1. monoclinic O$_2$Zr in P2$_1$/c, complex formed by interstitial fluorine and fluorine substituting for oxygen, charge -1, spin 1/2, on the O site with 3 Zr at a mean 2.09 Å, about C1 symmetry, nucleus: Zr with 7 O at 2.07 to 2.32 Å, 3.37 Å from the atom with the most spin: r2SCAN on HSE06 geometries (remark: hardly checked against measurements for such a metal; much of the isotropic part may be the PAW potential's error; the isotropic part is numerically unsure by about 3 MHz; the orbital term is left out, and may be large; the isotropic part lacks core polarization; in a test radical the isotropic part was over 25% off the all-electron value) ⁹¹Zr Fermi contact term A$_{iso}$ 17.4 MHz